Simulation summary

We ran r2SCAN on PbTl4O3 (P3m1, trigonal) and found that its net spin moment is 0.00 μ_B/atom. We ran PBE on AlFe5VSi (P4/nmm, tetragonal) and found that its net spin moment is 0.51 μ_B/atom. We ran r2SCAN on Mg4SrSe5 (R-3m, rhombohedral) and found that its net spin moment is 0.00 μ_B/atom. When CrK3Te3 (P6_3/mcm, hexagonal) is calculated with r2SCAN (remark: the magnetic order is undecided), the net spin moment is 0.43 μ_B/atom. When Mn2Ge3O8 (R-3m) is calculated with r2SCAN+U+rVV10, the net spin moment is 0.00 μ_B/atom. When ordered BeI1.5Cl0.5 (C2, monoclinic) is calculated with r2SCAN+rVV10, the net spin moment is 0.00 μ_B/atom. We ran r2SCAN on Li5Hg2As3Se12 (Pc) and found that its net spin moment is 0.00 μ_B/atom. We ran r2SCAN on Li6Ge2O7 (C2/c, monoclinic) and found that its net spin moment is 0.00 μ_B/atom. We ran r2SCAN on Mn4CuLi3O12 (Imm2, orthorhombic) and found that its net spin moment is 0.40 μ_B/atom. When platinum dibismuthide (P6_3/mmc, hexagonal) is calculated with r2SCAN, the net spin moment is 0.00 μ_B/atom. When GaTl2LiF6 (Fm-3m, cubic) is calculated with PBE, the net spin moment is 0.00 μ_B/atom. When Mn3(BO3)4 (R32) is calculated with PBE, the net spin moment is 0.00 μ_B/atom. When HgAuPd2 (Fm-3m, cubic) is calculated with r2SCAN, the net spin moment is 0.00 μ_B/atom. We ran r2SCAN on molybdenum and found that its net spin moment is 0.00 μ_B/atom. When ZnFeMn2C (P4/mmm, tetragonal) is calculated with r2SCAN, the net spin moment is 0.00 μ_B/atom. When VLiF5 (C2/c, monoclinic) is calculated with r2SCAN+U (remark: the magnetic order is undecided), the net spin moment is 0.14 μ_B/atom. We ran r2SCAN on Fe2CaAsN (Cmcm, orthorhombic) and found that its net spin moment is 0.00 μ_B/atom. We ran r2SCAN on VBaNa2Te4 (P-42_1c, tetragonal) and found that its net spin moment is 0.12 μ_B/atom. When NaCaAl4 (Pmma) is calculated with r2SCAN, the net spin moment is 0.00 μ_B/atom. When B27-titanium monoboride is calculated with PBE, the net spin moment is 0.00 μ_B/atom. When InTaFe2 (Fm-3m, cubic) is calculated with PBEsol, the net spin moment is 0.00 μ_B/atom. When VCs2As2 (Ibam, orthorhombic) is calculated with r2SCAN (remark: the magnetic order is undecided), the net spin moment is 0.00 μ_B/atom. When MnGaO2(OH)·H2O (Pc, monoclinic) is calculated with r2SCAN+U+rVV10, the net spin moment is 0.00 μ_B/atom. When Cu2OsZr2Ca (P-3m1, trigonal) is calculated with r2SCAN, the net spin moment is 0.00 μ_B/atom.